DFT results

| compound | symmetry | functional | result |
|---|---|---|---|
| La2SeS2 | Cmc21 | r2SCAN+rVV10 | average Bader volume of La 21.5 Å³; average Bader volume of Se 31.1 Å³; average Bader volume of S 27.5 Å³ |
| CaRh3Ge6 | Cmcm | r2SCAN meta-GGA | average Bader volume of Ca 14.5 Å³; average Bader volume of Rh 17.3 Å³; average Bader volume of Ge 19.2 Å³ |
| GePt8Sr3 | R3m | r2SCAN meta-GGA | average Bader volume of Sr 16.5 Å³; average Bader volume of Pt 21.1 Å³; average Bader volume of Ge 18.7 Å³ |
| Li4O8Re3 | R-3m | r2SCAN meta-GGA | average Bader volume of Li 3.0 Å³; average Bader volume of Re 10.6 Å³; average Bader volume of O 13.2 Å³ |
| I3RbTl2 | I4/mmm | r2SCAN+rVV10 | average Bader volume of Rb 29.1 Å³; average Bader volume of Tl 34.9 Å³; average Bader volume of I 55.0 Å³ |
| C5H4AgF3N2O3S | C2/c | r2SCAN+rVV10 | average Bader volume of Ag 18.8 Å³; average Bader volume of C 9.0 Å³; average Bader volume of O 17.2 Å³; average Bader volume of N 11.5 Å³; average Bader volume of H 5.6 Å³; average Bader volume of S 4.7 Å³ |
| CoIr2Ni3 | Fddd | r2SCAN meta-GGA | average Bader volume of Co 9.7 Å³; average Bader volume of Ni 10.2 Å³; average Bader volume of Ir 15.9 Å³ |
| BaIrMg3 | Pm-3m | r2SCAN meta-GGA | average Bader volume of Ba 32.3 Å³; average Bader volume of Mg 11.4 Å³; average Bader volume of Ir 68.5 Å³ |
| F4LiMn | P21/c | r2SCAN+U | average Bader volume of Li 3.0 Å³; average Bader volume of Mn 7.7 Å³; average Bader volume of F 13.7 Å³ |
| C3Ga3Mo4V2 | C2/c | r2SCAN meta-GGA | average Bader volume of V 9.3 Å³; average Bader volume of Mo 13.9 Å³; average Bader volume of Ga 16.6 Å³; average Bader volume of C 9.6 Å³ |
| CGe6Ta10 | P-31m | r2SCAN meta-GGA | average Bader volume of Ta 14.8 Å³; average Bader volume of Ge 17.8 Å³; average Bader volume of C 11.5 Å³ |
| Cu4TiZn5 | P4/mmm | r2SCAN meta-GGA | average Bader volume of Ti 12.2 Å³; average Bader volume of Cu 12.7 Å³; average Bader volume of Zn 13.4 Å³ |
| Mg2Pt5Au | Pbam | r2SCAN meta-GGA | average Bader volume of Mg 5.0 Å³; average Bader volume of Pt 19.0 Å³; average Bader volume of Au 19.0 Å³ |
| Fe2NiIr | Cmmm | r2SCAN meta-GGA | average Bader volume of Fe 10.1 Å³; average Bader volume of Ni 12.0 Å³; average Bader volume of Ir 17.5 Å³ |
| AuF6Zn | P21/c | r2SCAN meta-GGA | average Bader volume of Zn 8.5 Å³; average Bader volume of Au 13.2 Å³; average Bader volume of F 14.1 Å³ |
| InMg2Zn | P4/mmm | r2SCAN meta-GGA | average Bader volume of Mg 7.3 Å³; average Bader volume of Zn 31.4 Å³; average Bader volume of In 34.6 Å³ |
| C22H26F6N6O8PtS2 | P-1 | r2SCAN+rVV10 | average Bader volume of F 15.3 Å³ |
| AgAl2LaZn | I-4m2 | r2SCAN meta-GGA | average Bader volume of La 23.6 Å³; average Bader volume of Ag 26.2 Å³; average Bader volume of Zn 21.4 Å³; average Bader volume of Al 16.5 Å³ |
| Co2IrNb | P4/mmm | r2SCAN meta-GGA | average Bader volume of Nb 11.8 Å³; average Bader volume of Co 11.3 Å³; average Bader volume of Ir 17.8 Å³ |
| Ba3Bi2O | Cmcm | r2SCAN+rVV10 | average Bader volume of Ba 29.2 Å³; average Bader volume of Bi 52.2 Å³; average Bader volume of O 18.4 Å³ |
| C12H12AgK5N2O22S4 | P-1 | r2SCAN+rVV10 | average Bader volume of K 18.6 Å³; average Bader volume of Ag 19.8 Å³; average Bader volume of C 9.6 Å³; average Bader volume of O 16.5 Å³; average Bader volume of N 7.4 Å³; average Bader volume of H 3.1 Å³ |
| Y3Se | P-6m2 | r2SCAN+rVV10 | average Bader volume of Y 28.4 Å³; average Bader volume of Se 30.0 Å³ |
| CoHfZn3 | P21/m | r2SCAN meta-GGA | average Bader volume of Hf 14.5 Å³; average Bader volume of Co 14.8 Å³; average Bader volume of Zn 14.8 Å³ |
| GaNb2Pt9 | P4/mmm | r2SCAN meta-GGA | average Bader volume of Nb 11.6 Å³; average Bader volume of Pt 16.8 Å³; average Bader volume of Ga 11.1 Å³ |
| C17H17ClN2O3 | P-1 | r2SCAN+rVV10 | average Bader volume of C 9.1 Å³; average Bader volume of H 6.0 Å³; average Bader volume of O 14.5 Å³; average Bader volume of N 18.6 Å³; average Bader volume of Cl 32.2 Å³ |
| AuSn2Y2 | C2/m | r2SCAN meta-GGA | average Bader volume of Y 17.5 Å³; average Bader volume of Au 28.2 Å³; average Bader volume of Sn 30.8 Å³ |
| TlBa2RuO6 | C2/m | r2SCAN meta-GGA | average Bader volume of Tl 14.4 Å³; average Bader volume of Ba 22.2 Å³; average Bader volume of Ru 9.7 Å³; average Bader volume of O 12.8 Å³ |
| C19H16N4O | Cc | r2SCAN+rVV10 | average Bader volume of C 10.6 Å³; average Bader volume of H 5.9 Å³; average Bader volume of O 16.7 Å³; average Bader volume of N 14.2 Å³ |
| AsCl2S4Tl5 | Amm2 | r2SCAN+rVV10 | average Bader volume of Tl 30.8 Å³; average Bader volume of As 14.3 Å³; average Bader volume of S 28.9 Å³; average Bader volume of Cl 31.1 Å³ |
| Fr2NaTlI6 | Fm-3m | r2SCAN+rVV10 | average Bader volume of Fr 48.0 Å³; average Bader volume of Na 9.5 Å³; average Bader volume of Tl 21.4 Å³; average Bader volume of I 52.4 Å³ |
| In3RhY2 | Pmm2 | r2SCAN meta-GGA | average Bader volume of Y 17.0 Å³; average Bader volume of Rh 25.9 Å³; average Bader volume of In 27.8 Å³ |
| Na4ScNp3N8 | C2/m | r2SCAN meta-GGA | average Bader volume of Na 8.8 Å³; average Bader volume of Sc 9.6 Å³; average Bader volume of Np 15.7 Å³; average Bader volume of N 16.6 Å³ |